{"compound": "TiMnAgSe4", "space_group": "Imma, #74", "method": "HSE06", "density of states N(E) averaged over approximately E_F ± 0.4 eV [states/eV per atom]": 0.257, "maximum atom-resolved spin moment [Bohr magnetons]": 4.071}
{"compound": "Sn6GePb5", "space_group": "P3m1, #156", "method": "WC", "density of states N(E) averaged over approximately E_F ± 0.4 eV [states/eV per atom]": 0.273}
{"compound": "Al7Ni3Pt2Co2", "space_group": "P4/mmm, #123", "system": "biaxially strained by +2% in the (001) plane", "method": "HSE06", "remark": "doubtful: the cells may be in different spin or electronic states, so their differences needn't come from the stated change", "density of states N(E) averaged over approximately E_F ± 0.4 eV [states/eV per atom]": 0.270, "elastic strain energy [meV/atom]": -43.06, "average in-plane stress (tensile positive) [GPa]": -1.151}
{"compound": "Ir3SiO8", "space_group": "Immm", "system": "on the lattice of Ir3RuO8", "method": "PBEsol", "density of states N(E) averaged over approximately E_F ± 0.4 eV [states/eV per atom]": 0.427}
{"compound": "TaCa6SO7", "space_group": "F-43m, #216", "method": "LAK", "density of states N(E) averaged over approximately E_F ± 0.4 eV [states/eV per atom]": 0.324}
{"compound": "AlFeSrSe4", "space_group": "P4/nbm, #125", "method": "PBEsol+SOC", "density of states N(E) averaged over approximately E_F ± 0.4 eV [states/eV per atom]": 0.435, "maximum atom-resolved spin moment [Bohr magnetons]": 3.446, "maximum absolute m_orb over all atomic sites [Bohr magnetons]": 0.069}
{"compound": "CoZrGe", "space_group": "Pnma, #62", "method": "HISS", "density of states N(E) averaged over approximately E_F ± 0.4 eV [states/eV per atom]": 0.451}
{"compound": "Pt4NbSe8Te2", "space_group": "P3m1, #156", "system": "biaxially strained by +0.8% in the (0001) plane", "method": "optB88-vdW", "density of states N(E) averaged over approximately E_F ± 0.4 eV [states/eV per atom]": 0.342}